CaYCuGa (F-43m) by WC → heat of formation -0.34 eV atom⁻¹
Ti6W3Ni2Pd (Immm) by r²SCAN+rVV10 → density of states N(E) averaged over approximately E_F ± 0.4 eV 0.582 states/eV per atom, energy of mixing ΔE_mix (reference states: Ti2WNi and Ti2WPd, both in space group Fm-3m) 1.966 meV atom⁻¹